Compound; Symmetry; Functional; Result
Ca3Ag2Au; Cmmm; r2SCAN meta-GGA; "nearest-neighbour Ca–Au distance 3.10 Å; nearest-neighbour Ca–Ag distance 3.16 Å"
CuPt9Mn2; P4/mmm; r2SCAN meta-GGA; "nearest-neighbour Pt–Cu distance 2.74 Å; dNN(Pt–Pt) 2.74 Å; nearest-neighbour Mn–Pt distance 2.75 Å"
La2YCuS5; Pnma; r2SCAN meta-GGA; "nearest-neighbour Cu–S distance 2.27 Å; nearest-neighbour Y–S distance 2.67 Å; nearest-neighbour La–S distance 2.94 Å"
Ag(C2H6N2S)(CN); P-1; r²SCAN+rVV10; "nearest-neighbour N–H distance 1.02 Å; nearest-neighbour C–H distance 1.09 Å; nearest-neighbour C–N distance 1.17 Å; nearest-neighbour C–S distance 1.73 Å; nearest-neighbour Ag–C distance 2.11 Å"